At the RPBE level, the (301) face of Pt4Cu4Al [I4/mmm] shows a DFT-RPBE adsorption energy E_ads of O of 0.63 eV, a CO adsorption energy (RPBE) of -1.46 eV and a ΔE_O* − ΔE_CO* from RPBE of 2.09 eV.
At the DFT (r2SCAN) level, the (103) surface of La2Pd5Si2 [P4/mmm] shows a work function Φ of 3.5 eV.